Simulation summary

[r²SCAN+SOC] Ir2PdZn4 (I4/mmm): calculated bandgap = 0.00 eV